First-principles data

SrPb7Zr4Ti4O24 in Fmm2, (113) face
functional: DFT-r2SCAN
surface energy: 1.10 J/m^2

W5Mo3 in P4/mmm, (104) face
functional: DFT-r2SCAN
surface energy: 3.36 J/m^2

Tc3Co in P63/mmc, (30-31) face
functional: DFT-r2SCAN
surface energy: 2.98 J/m^2

Ba3Sn2O7 in I4/mmm, (001) face
functional: r2SCAN+rVV10
surface energy: 0.69 J/m^2

orthorhombic bismuth tungsten oxide in Pca21, (131) face
functional: DFT-r2SCAN
remark: may be polar
surface energy: 1.08 J/m^2

brownmillerite-type Ca2MnGaO5 in Ima2, (411) face
functional: DFT-r2SCAN
surface energy: 1.34 J/m^2

Sc2PTe in R-3m, (10-14) surface
functional: r2SCAN+rVV10
surface energy: 0.78 J/m^2

Sc2Cu17 in R-3m, (01-12) face
functional: DFT-r2SCAN
surface energy: 1.61 J/m^2

CaNi2SiP in P4/nmm, (100) surface, no spin
functional: DFT-r2SCAN
surface energy: 1.39 J/m^2

Ta11MoSi24 in C2, (111) surface
functional: DFT-r2SCAN
surface energy: 2.08 J/m^2

Nb4AlC2 in Cmcm, (023) face
functional: DFT-r2SCAN
surface energy: 2.42 J/m^2

Dy2Rh3Si in R-3m, (01-15) face
functional: DFT-r2SCAN
surface energy: 1.77 J/m^2

Li4CuAgGe2 in I-42d, (101) face
functional: r2SCAN+rVV10
surface energy: 1.14 J/m^2

Mn4FeGa in C2/m, (310) face
functional: DFT-r2SCAN
surface energy: 1.78 J/m^2

Ba7TiW8O32 in P1, (010) face
functional: DFT-r2SCAN
surface energy: 0.40 J/m^2

Sc3Cu2Ga in P-3m1, (01-13) face
functional: r2SCAN+rVV10
remark: perhaps lowered by a distortion
surface energy: 1.63 J/m^2

Cd3TeS2 in Fdd2, (100) surface
functional: DFT-r2SCAN
surface energy: 0.36 J/m^2

CaMg3Zn12S16 in I-43m, (211) face
functional: DFT-r2SCAN
surface energy: 0.76 J/m^2

CeRuB2 in Pnma, (210) face
functional: DFT-r2SCAN
surface energy: 1.95 J/m^2

KZrS2 in R-3m, (10-14) face
functional: r2SCAN+rVV10
surface energy: 0.49 J/m^2

Cu2GeTe2Se in Cc, (13-1) face
functional: DFT-r2SCAN
surface energy: 0.32 J/m^2

Hf3AlC2 MAX phase, (10-10) face
functional: DFT-r2SCAN
surface energy: 2.09 J/m^2

Dy12Ge5S28 in P1, (10-1) face
functional: r2SCAN+rVV10
surface energy: 0.76 J/m^2

enstatite (magnesium metasilicate), (001) face
functional: DFT-r2SCAN
surface energy: 1.20 J/m^2